Calculated properties

r2SCAN meta-GGA run on hexagonal Al2ScCON (space group P63mc), (21-30)-oriented surface finished: surface energy σ = 2.17 J/m²
r2SCAN meta-GGA run on rhombohedral Rh3Ti4 (space group R-3), (3-2-12)-oriented surface finished: surface energy σ = 1.92 J/m²
r2SCAN meta-GGA run on cubic Tc2VTi (space group Fm-3m), (1 1 1)-oriented surface finished: surface energy σ = 3.18 J/m²
r2SCAN+rVV10 run on cubic Al2Ta3N (space group P4132), (2 1 0)-oriented surface finished: surface energy σ = 2.77 J/m²